Calculated properties

With DFT-PBEsol, we obtain for the neutral V_Zn defect (next to 4 Te) in ordered Hg0.25Zn0.75S0.25Te0.75 [P3m1] (32-atom cell, from the pure elements) (remark: doubtful) an E_f of 1.4 eV.
With TM, we obtain for the neutral Zr_i defect in Zr2C (zirconium carbide) [P-3m1] (27-atom cell, C-rich) (remark: doubtful: it includes the strain energy of another functional's geometry) an E_f of 6.0 eV.
With r2SCAN+SOC, we obtain for the neutral Cu_Si defect in Cu2LaGeSi [I4mm] (25-atom cell, from the pure elements) (remark: doubtful: it includes the strain energy of another functional's geometry) an E_f of 1.4 eV.
With DFT (LDA), we obtain for the neutral Sn_Zr defect in a sheet of ZrSnS4 (zirconium tin sulfide) (36-atom cell, from the pure elements) (remark: doubtful: it includes the strain energy of another functional's geometry) an E_f of 4.0 eV.
With DFT (LDA), we obtain for the neutral Al_Sb defect (next to 3 Al and 1 In) in Al4In3As5Sb2 [Cm] (42-atom cell, from the pure elements) (remark: doubtful: it includes the strain energy of another functional's geometry) an E_f of 2.3 eV.
With DFT (r2SCAN), we obtain for the neutral V_N defect in SnGe2N4 [Fd-3m] (28-atom cell, from the pure elements) an E_f of 2.2 eV.
Calculations on the neutral V_In defect in KInH (potassium indium hydride) [R-3m] (24-atom cell, from the pure elements) with DFT-PBEsol yield an E_f of 1.7 eV.
Calculations on a neutral In-on-V antisite (3-fold site) in V3InC2 [P63/mmc] (48-atom cell, from the pure elements) with DFT-PBEsol yield an E_f of 3.6 eV.